Calculated properties

We ran DFT-r2SCAN on a sheet of ZnSiCl6 and found that its electron affinity is 3.48 eV.
When the (010) surface plane of indium monotelluride (InTe) (C2/m) (8.9 Å thick layer) is calculated with PBE+D3(BJ), the electron affinity is 4.38 eV.
We ran DFT (LDA) on the (110) surface of HgTe (F-43m) (11.8 Å film) and found that its electron affinity is 4.21 eV. As measured, HgTe (F-43m) has an electron affinity of 5.5 eV.
When GeSiO4 (001) (P-421m) (5.6 Å thick layer) is calculated with DFT-PBEsol, the electron affinity is 5.12 eV.
When Ga3N2As (100) (Imm2) (6.9 Å thick layer) is calculated with DFT-PBEsol, the electron affinity is 3.98 eV.
When GeSi2N4 (010) (P21/m) (7.4 Å thick layer) is calculated with SCAN, the electron affinity is 4.88 eV.
We ran DFT-PBEsol on chalcopyrite copper gallium diselenide (110) (I-42d) (4.0 Å thick layer) and found that its electron affinity is 3.69 eV. As measured, CuGaSe2 (I-42d) has an electron affinity of 4 eV.
When the (010) surface of LiSbSe2 (Cm) (8.4 Å film) is calculated with DFT (LDA), the electron affinity is 4.84 eV.